{"compound": "ScNi3", "space_group": "Pmc2_1, orthorhombic", "method": "r²SCAN", "remark": "the magnetic order is undecided", "net magnetization [μ_B/atom]": 0.16}